Calculated properties

Calculations on FeH2O4Sc [P21] with DFT-r2SCAN yield a magnetic moment of 0.0 μB per atom. Calculations on vanadium ferrite [Imm2] with DFT-r2SCAN yield an enthalpy of formation of -2.0 eV/atom. Calculations on BC2Fe7 [Cmc21] with DFT-PBE yield a ρ_calc of 7.71 g/cc, a formation energy with respect to competing phases of 49 meV/atom, an E_coh of 5.68 eV/atom and a total DOS at the Fermi energy of 0.78 per eV per atom. With r2SCAN+rVV10, we obtain for ZnSc2S4 [Fd-3m] (gap: G0W0, wavelength: 589, thickness: 500) a theoretical Kane parameter Ep for the transition across the lowest direct bandgap of 0.38 eV. With HSEsol, we obtain for scheelite-type F4SrZn a theoretical smallest direct gap of 7.54 eV, a ρ_calc of 4.50 g/cc and a formation energy with respect to competing phases of 14 meV/atom. With r2SCAN+rVV10, we obtain for AsCdCs [P4/nmm] a magnetic moment of 0.0 μB per atom. Calculations on BCoHY [P4/nmm] with DFT-PBE yield a magnetic moment of 0.0 μB per atom. Calculations on LaRbSe2 [R-3m] with r2SCAN+rVV10 yield a ρ_calc of 4.70 g/cc, a formation energy with respect to competing phases of -143 meV/atom and an E_coh of 4.69 eV/atom. Calculations on H3LiO5S [R3] with r2SCAN+rVV10 yield an enthalpy of formation of -1.5 eV/atom. Calculations on Cs2Co2O5 [P63] with r2SCAN+U yield an average volume per atom of 22 Å^3/atom. As measured, KOH (P21/m) has a density of 2.1 g/cm³ (specific gravity) and a cohesive energy of 980.82 kJ/mol (enthalpy of atomisation at 298 K). Calculations on KOH [Cmc21] with DFT-r2SCAN yield a ρ_calc of 2.29 g/cc, a formation energy with respect to competing phases of -184 meV/atom and an E_coh of 3.45 eV/atom. In the lab, CrF3 (R-3c) shows an ordered moment of 3 μB (rhombohedral VF3 type, for Cr, neutron diffraction). Calculations on chromic fluoride [R-3c] with r2SCAN+U yield a largest site-resolved magnetic moment of 2.40 μB, a volume magnetization μ0M of 0.00 T and an E(lowest non-FM order) − E(FM) of -7.2 meV per magnetic atom. Calculations on RbLiMnTe2 [I-4m2] with r2SCAN linear response, Monte Carlo yield a Néel point calculated by the linear-response method of 124 K. Experiment gives SnSe (Pnma) a formation enthalpy of -21.7 kcal/mol (298 K, hot-zone calorimetry). Calculations on SnSe [Pm-3m] with DFT-HSE06 yield an enthalpy of formation of -0.1 eV/atom. Calculations on Cl2ITi [P1] with r2SCAN+U yield an enthalpy of formation of -1.6 eV/atom. With mBJ, we obtain for AsBa4LiSe3 [P63/mmc] a theoretical difference between the lowest direct gap and the fundamental band gap in mBJ of 0.29 eV. Calculations on Mg2Cd3Pb4 [P4/nmm] with DFT-r2SCAN yield a ρ_calc of 8.74 g/cc, a formation energy with respect to competing phases of 34 meV/atom, an E_coh of 2.01 eV/atom and a total DOS at the Fermi energy of 0.39 per eV per atom. Calculations on Ag2CsI3 [P-4m2] with r2SCAN+rVV10 yield a ρ_calc of 5.26 g/cc, a formation energy with respect to competing phases of 18 meV/atom and an E_coh of 2.68 eV/atom. With a fit to the RPA's screening (on r2SCAN's bands), we obtain for lithium orthogermanate [Cmcm] an inverse screening length of 1.37 Å⁻¹. Calculations on CrF3Mn [Pm-3m] with r2SCAN+U yield a ρ_calc of 3.85 g/cc, a formation energy with respect to competing phases of 473 meV/atom and a total DOS at the Fermi energy of 0.11 per eV per atom. Calculations on CoFe2GeO6 [R3] (start: HSE06) with G₀W₀@HSE06 yield an Eg (G0W0/HSE06) of 2.85 eV, a smallest same-spin direct gap from G0W0 on top of HSE06 of 3.60 eV, a spin splitting of the conduction band edge (HSE06+G0W0) of 1.54 eV and a valence band edge spin splitting (HSE06+G0W0) of 0.67 eV. With DFT-PBEsol, we obtain for Ba4Bi4CaHg [I222] an enthalpy of formation of -0.8 eV/atom. With r2SCAN+U, we obtain for BrFOV [P4mm] a theoretical band gap Eg of 2.0 eV. With DFT-r2SCAN, we obtain for Ba3MgN [P63/mmc] a largest site-resolved magnetic moment of 0.10 μB, a volume magnetization μ0M of 0.03 T, an absolute spin polarisation at the Fermi level of 2 % and an E(lowest non-FM order) − E(FM) of 64.6 meV per magnetic atom.